Relaxed structures from a DFT study of the gas-phase addition MoOCl4 + H2S → Mo(OH)(SH)Cl4

They can include metastable forms and fragments. Learned potentials proposed many of the starting structures.

A free molecule (4 Cl, 2 H, 1 Mo, 1 O and 1 S atoms, singlet), relaxed in ωB97X-D3(BJ):
9
pbc="F F F"
Mo -0.303 -0.078 -0.201
Cl -0.31 2.121 0.333
Cl -1.979 0.308 -1.659
Cl 1.152 -0.532 1.647
Cl 0.179 -2.024 -1.242
O -1.448 -0.734 1.074
H -1.081 -1.029 1.927
S 1.755 0.385 -1.207
H 2.035 1.583 -0.671
